r2SCAN gives Cu2PdAl in F-43m a closest Cu–Al contact distance of 2.56 angstrom, a shortest Cu–Cu distance of 2.56 angstrom and a closest Cu–Pd contact distance of 2.56 angstrom.

r²SCAN+rVV10 gives C13H6Br2ClN2O3Re in P-1, no. 2 a closest Re–Cl contact distance of 2.50 angstrom.

r²SCAN+U predicts that Sr3NiGe2O8 in P-3m1, no. 164 has a closest Ge–O contact distance of 1.71 angstrom, a closest Ni–O contact distance of 2.07 angstrom and a closest Sr–O contact distance of 2.30 angstrom.

r2SCAN gives ScRh6GeP3 in P-6, no. 174 a closest Rh–P contact distance of 2.23 angstrom, a closest Rh–Ge contact distance of 2.52 angstrom and a closest Sc–P contact distance of 2.89 angstrom.